Within DFT-PBE, the (110) surface of CuInTe2 in I-42d (8.9 Å film) is found to have an E_vac − E_CBM of 4.03 eV.

Mg5Al2Zn in Amm2 was studied in DFT-PBE, where its average bond length from Zn to its 12 closest atoms equals 3.035 angstrom.

Within DFT-PBEsol, an isolated sheet of ordered Sn₀.₂₅Ge₀.₇₅Se is found to have a calculated band gap of 0.96 eV.

A neutral Pt vacancy in 1T-PtSe2 in P-3m1 (27-atom cell) was studied in PBE+D3(BJ), where its mean outward relaxation of the nearest neighbours around the defect equals 0.094 angstrom and its maximum change in position of a host atom equals 0.321 angstrom.